Computed values

1. monoclinic MgS4Se2Zn5 (Cm, monoclinic), Cu_Zn (site 4 of 5), 1 of 10 replaced: r2SCAN computed largest energy gap near the Fermi level 2.133 eV, computed occupied-unoccupied gap 0.000 eV
2. γ-NOTa: mBJ (remark: doubtful) hole effective mass (harmonic mean over directions) 1.447 mₑ
3. YPb2SbO6 (C2/m), neutral Y-on-Sb antisite, 40-atom cell: r2SCAN+rVV10 net spin magnetisation per cell 2 μ_B, maximum site-projected spin moment 0.321 μ_B
4. GdTlSe2 (R-3m), (11-20) surface, 4.1 Å film: r2SCAN maximum site-projected spin moment 6.800 μ_B